Calculated properties

With r²SCAN+rVV10//rev-vdW-DF2, we obtain for the reaction Ru(dmbd)(CO)3* + O* → Ru(CH3C(CH)C(CH2)CH3)(CO)3* + OH* on Ru(0001) precovered with 7.5 O per nm² (1.59 nm² cell, dmbd: 2,3-dimethylbutadiene) (remark: the same calculation in rev-vdW-DF2 missed its lab check on clean surfaces' barriers; the clean surface's cell may differ in width) an energy of the transition state less that on the clean surface, both relative to the gas of 1.56 eV.

Calculations on the reaction Mo(N(CH3)2)4* → Mo(N(CH3)2)3* + N(CH3)2* on Mo(110) precovered with 24.0 B per nm² (1.75 nm² cell) with rev-vdW-DF2 (remark: this method missed its lab check on clean surfaces' barriers; the saddle has no imaginary mode on a rigid slab; the surface itself rearranges; the search may have missed a lower arrangement of the layer; the clean surface's value is doubtful) yield an energy of the transition state less that on the clean surface, both relative to the gas of -0.29 eV.